[r2SCAN+rVV10] Cs4CdZnPb2 (C2/m), neutral Zn vacancy, 32-atom cell, from the pure elements: formation enthalpy = 0.8 eV
[PBEsol] CsNbP2O8 (C2/m), neutral H interstitial, 36-atom cell, from the pure elements: formation enthalpy = 0.6 eV